Computed values

[G0W0@r²SCAN (with r²SCAN's spin-orbit coupling added)] zircon-type scandium arsenate (space group I41/amd): calculated least direct gap by G0W0 with spin-orbit coupling = 6.88 eV, calculated excess of the least direct gap over the band gap by G0W0 with spin-orbit coupling = 0.00 eV
[r²SCAN+rVV10] SrPdF5 (space group C2/c): shear modulus = 21 GPa, Young's modulus = 56 GPa
[r²SCAN+D4] Bi3Sb (space group R3m): shear modulus = 17 GPa, Young's modulus = 45 GPa
[r²SCAN] B2 ScCo: shear modulus = 67 GPa, Young's modulus = 165 GPa